When the recoil ejection of SiCl from the surface of Si0.5Ge0.5(100)-(2×1):H, one H per dimer atom, with an Cl areal density of 6.5 nm⁻² replacing H (SiCl launched as a whole with 7.543 eV along the outward normal, its Si having 3 bonds to surface Ge and lying 2.03 Å below the outermost atom, 1.22 nm² surface cell, T = 0 K, single trajectory) is calculated with r2SCAN molecular dynamics, the force pulling the SiCl back (at 12.48 fs) is 3.44 eV/Å, the force pulling the SiCl back (at 24.47 fs) is 4.25 eV/Å, the force pulling the SiCl back (at 38.27 fs) is 2.31 eV/Å, the force pulling the SiCl back (at 59.07 fs) is 0.93 eV/Å, the force pulling the SiCl back (at 79.01 fs) is 0.74 eV/Å and the force pulling the SiCl back (at 101.24 fs) is 0.68 eV/Å.